DFT results

Al<sub>4</sub>Nb<sub>2</sub>Nd (I4/mmm); DFT-PBEsol (remark: doubtful); DOS within ~0.2 eV of E<sub>F</sub>: 1.253 states/eV per atom; maximum local spin moment: 3.175 μB
CaSnC2O6 (R-3), -1.5% biaxial strain in the (0001) plane; G0W0+BSE; E<sub>b</sub>^exc of the direct-exciton ground state: 0.875 eV; optical gap (lowest bright exciton): 5.062 eV; 589 nm refractive index with excitonic contributions included: 1.918
Cu<sub>8</sub>Hg (I4/mmm); DFT-PBEsol; elastic stiffness coefficient c<sub>33</sub>: 188.5 GPa; elastic stiffness coefficient c<sub>44</sub>: 75.30 GPa; VRH Poisson's ratio: 0.359; polycrystalline longitudinal elastic wave velocity v<sub>l</sub>: 4.544 km s⁻¹; shear sound speed (polycrystalline): 2.133 km s⁻¹; Debye temperature derived from elastic moduli: 309.6 K
CdPo (F-43m); PET-MAD-S 1.6 (machine-learned potential); formation enthalpy: -0.37 eV atom⁻¹
FeGaMn<sub>6</sub>O<sub>2</sub> (Fm-3m); BLYP (remark: doubtful: it includes the strain energy of another functional's geometry); formation enthalpy: -0.42 eV atom⁻¹
MoSe<sub>2</sub>Te<sub>10</sub>Ti<sub>4</sub>W (Cm), -2% uniaxial strain along [010]; r²SCAN+rVV10; DOS within ~0.4 eV of E<sub>F</sub>: 0.686 states/eV per atom; strain energy per atom: 2.666 meV atom⁻¹; stress along the uniaxial loading direction (positive for tension): -1.689 GPa
BaS<sub>4</sub>Se<sub>2</sub>Ta<sub>2</sub> (Cm); DFT-HSE06; d<sub>min</sub>(Ta–first shell): 2.248 Å; longest Ta bond length in the first coordination shell: 2.831 Å
Br<sub>2</sub>GeH<sub>2</sub> (C2/m); DFT (LDA) (remark: doubtful: it relaxed to a cell whose proportions differ from the given one's by over 8%); CBM effective mass: 0.35 m0